First-principles data

When threefold-coordinated Si with back bonds to one Ge, one O and one Si near the interface of HfO2/SiO2 on Si-strained Si0.75Ge0.25(001) (0.6 Å into the Si0.75Ge0.25 from interface 1, the upper (001) face of Si0.75Ge0.25 against SiO2, total charge 0, reaction: Si• + H2S → Si-SH + H) is calculated with LC-ωPBE (remark: one path at one site in one model; the released atom ends up bonded, not free; an end point may not be fully relaxed; more than one step, with one saddle converged; not checked against measurements), the apparent activation energy relative to the separated neutral dangling bond and gas-phase H2S is 1.49 eV.